Simulation summary

tetragonal strontium aluminum selenide SrAl$_{2}$Se$_{4}$ (P4/nbm) / PBEsol / volume 26 Å^3/atom